RbTlS [C2/m], (110) surface, 16.8 Å film | MS1 | electron affinity 2.14 eV